According to dielectric-dependent range-separated hybrid r2SCAN, W-site Mg in free-standing 2H-WSe2 single layer (remark: such values missed their lab check) has a double acceptor level (−/2−) above Ev of 2.30 eV, a double acceptor level (−/2−) below Ec of 0.27 eV and an absolute (-1/-2) transition level (vacuum level = 0) of -3.46 eV.

According to r2SCAN, interstitial O in amorphous InGaZnO4 (at a site where it rests at charge 0 as a peroxide ion, with O bonded to In at 2.16 Å, In at 2.40 Å, and O bonded to Ga at 1.86 Å, In at 2.24 Å) (remark: a learned potential made the glass; not checked against measurements, and a related check on crystals missed; one site in one model) has a transition level (0/2−) above Ev of 0.18 eV.

According to r2SCAN+rVV10, interstitial C inside the layer in free-standing monolayer 2H-MoTe2 (remark: the carrier is lower when delocalised; such values missed their lab check) has an acceptor level (0/−) above Ev of 1.59 eV, an acceptor level (0/−) below Ec of -0.41 eV, an absolute (0/-1) transition level (vacuum level = 0) of -3.49 eV, a double acceptor level (−/2−) above Ev of 1.68 eV, a double acceptor level (−/2−) below Ec of -0.51 eV and an absolute (-1/-2) transition level (vacuum level = 0) of -3.40 eV.

At the HSE06 level, As at an interstitial site in ordered Hf0.5Zr0.5O2 (Cmmm, orthorhombic) (remark: a lower state may be missing; the guest may have taken a host atom's site; an unsure finite-size correction; the host's gap may be too narrow; this method missed its lab check) shows a transition level (5+/3+) above Ev of 2.20 eV and a transition level (5+/3+) below Ec of 3.11 eV.

According to HSE06, W-site Nb in free-standing 2H-WS2 single layer (remark: depends on the cell's size; such values missed their lab check) has a donor level (+/0) above Ev of -0.25 eV, a donor level (+/0) below Ec of 2.61 eV and an absolute (+1/0) transition level (vacuum level = 0) of -6.37 eV.

According to DD-RSH-CAM, Ni replacing Al in YAG (YAG) (Ia-3d, cubic) (16a site, CN = 6 (O), d_avg = 1.92 Å) (remark: less sure for a partly filled d or f shell; the host's gap may be too wide; this method missed its lab check) has a donor level (+/0) above Ev of 0.70 eV, a donor level (+/0) below Ec of 7.39 eV, an acceptor level (0/−) above Ev of 2.94 eV and an acceptor level (0/−) below Ec of 5.15 eV.

According to r2SCAN with HSE06 band edges, Pb replacing Ga in CuAu-I Ga0.5Al0.5As (ordered phase of the alloy) (remark: spin-orbit coupling matters here, and is left out; this method missed its lab check) has a donor level (+/0) above Ev of 1.26 eV, a donor level (+/0) below Ec of 0.58 eV, an acceptor level (0/−) above Ev of 1.65 eV and an acceptor level (0/−) below Ec of 0.20 eV.

At the G0W0 from r2SCAN + r2SCAN relaxation energies level, Cu replacing Li in ferroelectric lithium tantalate (R3c, rhombohedral) (remark: less sure for a partly filled d or f shell; the host's gap is unsure; not converged with the cell's size; not checked against measurements) shows a donor level (+/0) above Ev of 3.81 eV.

At the DD-RSH-CAM level, B at an interstitial site in cristobalite-like germanium diselenide (I-42d, tetragonal) (remark: a lower state may be missing; this method missed its lab check) shows an acceptor level (0/−) above Ev of 1.61 eV and an acceptor level (0/−) below Ec of 1.27 eV.

According to r2SCAN with HSE06 band edges, C replacing O in B-niobium pentoxide (8f position, CN = 2 (Nb), average neighbour distance 1.94 Å) (remark: a charge may not be stable; an unsure finite-size correction; the host's gap is unsure) has a transition level (6+/+) above Ev of 3.11 eV and a transition level (6+/+) below Ec of 0.95 eV.

At the DD-RSH-CAM level, C replacing Y in cubic yttrium oxide (Ia-3, cubic) (24d Wyckoff site with 6 oxygen neighbors, average site–O distance 2.28 Å) (remark: a charge may not be stable; the carriers may be the host's own; the host's gap may be too wide; this method missed its lab check) shows a triple acceptor level (2−/3−) above Ev of 6.55 eV and a triple acceptor level (2−/3−) below Ec of 0.53 eV.

According to DD-r2SCAN, a Hf vacancy in hafnon (hafnium silicate) (spin state with total moment 2 μB for defect charge +2 and 1 μB for defect charge +1, metastable form of the defect at charge +1) has a double donor level (2+/+) above Ev of 1.58 eV and a double donor level (2+/+) below Ec of 7.01 eV.

According to rev-vdW-DF2, two adjacent Se vacancies across the layer in suspended single-layer 1T-ZrSe2 (remark: a shallow level, mostly set by the cell's size; depends on the cell's size; the same atoms are lower as another defect; its spin or shape changed in this method; such values missed their lab check) has a donor level (+/0) above Ev of 0.38 eV, a donor level (+/0) below Ec of 0.08 eV and an absolute (+1/0) transition level (vacuum level = 0) of -5.38 eV.

According to r2SCAN, a vacancy of O in HfO2 (Pca21) (on the O site with 4 Hf neighbours at a mean 2.18 Å, net spin 1 μB at charge -1 and 0 μB at charge -2) (remark: this method missed its lab check) has a double acceptor level (−/2−) above Ev of 4.71 eV and a double acceptor level (−/2−) below Ec of 0.23 eV.

At the r2SCAN with HSE06 band edges level, Ru replacing In in wurtzite indium nitride (remark: an unsure finite-size correction; less sure for a partly filled d or f shell; this method missed its lab check) shows a triple donor level (3+/2+) above Ev of 0.52 eV and a triple donor level (3+/2+) below Ec of 0.16 eV.

According to DD-RSH-CAM, P at an interstitial site in sphalerite zinc telluride (remark: a lower state may be missing; spin-orbit coupling matters here, and is left out; this method missed its lab check) has a transition level (+/−) above Ev of 1.16 eV and a transition level (+/−) below Ec of 1.64 eV.

At the r2SCAN+rVV10 with HSE06 band edges level, Ti replacing In in cubic indium phosphide (F-43m, cubic) (remark: less sure for a partly filled d or f shell; this method missed its lab check) shows a donor level (+/0) above Ev of 0.88 eV and a donor level (+/0) below Ec of 0.54 eV. Experiment gives InP (F-43m) a defect level below the conduction band of 0.62 eV (for Ti, donor, Ti4+/Ti3+, temperature-dependent Hall effect) and a defect level below the conduction band of 0.63 eV (for Ti, donor, Ti4+/Ti3+, DLTS).

At the r2SCAN level, a N vacancy paired with O replacing N in zinc-blende boron nitride (most stable geometry for each charge state) (remark: the pair may not be bound; not checked against measurements) shows a transition level (2+/0) above Ev of 2.49 eV, a pressure dependence of the (+2/0) level above EV, d(ET − EV)/dP of -3 meV/GPa and a d[EC − ε(+2/0)]/dP of 6 meV/GPa.

According to HSEsol, F at an interstitial site paired with N replacing O in quartz (silica) (P3_221, trigonal) (most stable geometry for each charge state) (remark: not checked against measurements) has a donor level (+/0) above Ev of 1.67 eV, a pressure dependence of the (+1/0) level above EV, d(ET − EV)/dP of 25 meV/GPa and a d[EC − ε(+1/0)]/dP of 79 meV/GPa.

At the DD-RSH-CAM level, Cl replacing Se in monoclinic arsenic triselenide (P2_1/c, monoclinic) (4e Wyckoff site, 2 As neighbours, mean distance 2.41 Å) (remark: this method missed its lab check) shows a donor level (+/0) above Ev of 1.15 eV, a donor level (+/0) below Ec of 1.04 eV, an acceptor level (0/−) above Ev of 1.71 eV and an acceptor level (0/−) below Ec of 0.48 eV.

According to HSE06, interstitial O in non-crystalline Ga-Zn oxide of metal ratio Ga:Zn = 1:5 (at a site where it rests at charge 0 as a peroxide ion, with O bonded to Ga at 1.93 Å, Zn at 2.03 Å, Zn at 2.18 Å, and O bonded to Zn at 2.07 Å, Ga at 2.25 Å) (remark: a learned potential made the glass; not checked against measurements, and a related check on crystals missed; one site in one model) has a transition level (0/2−) above Ev of 1.29 eV.

According to DD-r2SCAN, Si replacing N in wurtzite gallium nitride (spin magnetic moments of 0 and 1 μB in charge states +5 and +4, respectively) (remark: it has rearranged away from the named sites; one charge is never the lowest (negative U); the same atoms are lower as another defect; an unsure charge correction) has a transition level (5+/4+) above Ev of 0.88 eV and a transition level (5+/4+) below Ec of 2.81 eV.

At the HSE06 level, Rh at an interstitial site in beta-silicon nitride (P6_3/m, hexagonal) (most stable geometry for each charge state) (remark: not checked against measurements) shows a donor level (+/0) above Ev of 3.12 eV, a pressure dependence of the (+1/0) level above EV, d(ET − EV)/dP of 1 meV/GPa and a d[EC − ε(+1/0)]/dP of 13 meV/GPa.

At the HSE06 level, H replacing F in rhombohedral yttrium oxyfluoride (R-3m, rhombohedral) (remark: the host's gap may be too narrow) shows a transition level (2+/0) above Ev of 3.22 eV and a transition level (2+/0) below Ec of 3.41 eV.